Simulation summary

- unsupported 6-cation-layer Hf0.5Zr0.5O2 (100) slab cleaved from the centrosymmetric orthorhombic Pbcn phase, Miller indices referred to a 4.9 × 5.7 × 5.2 Å cell, alternating Hf and Zr planes, 2 H2O adsorbed per 30 Å² cell on each surface: r2SCAN on r2SCAN+rVV10 geometries (remark: not checked against measurements) E_form from bulk monoclinic P21/c and free molecular H2O at 0 K 86.4 meV per cation, bulk energy difference ΔE, parent phase minus monoclinic (P21/c) phase 107.4 meV per cation
- calcium monosilicide (CaSi) (Cmcm), Si self-interstitial: RPBE (remark: not checked against measurements) effective defect formation energy in the stoichiometric compound at 300 °C 2.35 eV
- atomic F adsorbed on Ge(100)-(2×1), with one OH and one H on each dimer, and every OH on the same side of the row, coverage 0.78 per nm²: HSE06-D3//r2SCAN+rVV10 (remark: not checked against measurements; a bond of the surface opens) energy of adsorption, negative when adsorption is favorable -3.17 eV, Ead referenced to 0.5 F2 -2.40 eV
- α-cristobalite SiO2(101) with 4.9 Q³ silanols/nm², C atom (in C4H13N2OZr; bonded to 3 H and N; C-N 1.47 Å; one of 3 alike) of the adsorbed product of the step O-Zr(NMe2)3* + H2O → O-Zr(NMe2)2(OH)* + HNMe2 (earlier: Zr(NMe2)4 binds at O-H and loses NMe2 as HNMe2), surface coverage 0.61 nm⁻²: r2SCAN+rVV10 (remark: the product may have lower forms) smallest bonded C–H distance 1.09 Å, longest C–H bond 1.10 Å, vertical position with respect to the top non-H surface atom prior to adsorption 2.9 Å
- gas-phase dissociative ionization e⁻ + SnMe → Sn + CH3⁺ + 2 e⁻: ωB97M-V//ωB97X-D3(BJ) (remark: not checked against measurements; an atom's spin-orbit lowering may be too small) thermodynamic threshold energy at 0 K 12.00 eV
- Si(100)-(2×1), with one H on each dimer atom, etch step (*Ge)2(*SiH)SiH + H2O2(g) → (*Ge)2SiH(OH) + *SiH(OH) (H2O2 breaking the Si-Si dimer bond; Ge in place of two of the site's Si neighbours), 1.18 nm² cell: rev-vdW-DF2//r2SCAN+rVV10 (remark: not checked against measurements; other bonds change too) energy of reaction, separated reactants to product -4.77 eV
- gas-phase reaction AsH2(nPr) → AsH2 + nPr: a collision-limit estimate on ωB97M-V//PBE0-D3(BJ) (remark: not checked against measurements) common logarithm of an upper bound on the high-pressure-limit rate constant in s⁻¹ at 200 °C -8.7, common logarithm of an upper bound on the high-pressure-limit rate constant in s⁻¹ at 300 °C -3.9, common logarithm of an upper bound on the high-pressure-limit rate constant in s⁻¹ at 400 °C -0.5
- [Fe(C2H5O7P2)(OH)(H2O)3]⁻ anion in water, octahedral, sextet, ligand bound by 2 phosphoryl O, protonated at alcohol O and phosphoryl O; ligand, in any protonation state: 1-hydroxyethane-1,1-diphosphonate: B3LYP-D4/C-PCM with no outer waters maximum harmonic frequency ω_max 3820 cm⁻¹